Computed values

NaBiAg2Cl6 in R3, #146 (at 6 GPa) was studied in DD-RSH-CAM, where its calculated energy gap equals 5.16 eV.

MgHg2STe2 in Cm, #8 (at 1 GPa) was studied in HSE06, where its calculated energy gap equals 0.89 eV.

Within r²SCAN, MnZnCu2Te4 in P-42m, #111 (remark: not the ground state) is found to have a calculated energy gap of 0.00 eV.

Li2SrAsP in I4mm, #107 was studied in HSE06, where its calculated energy gap equals 0.43 eV.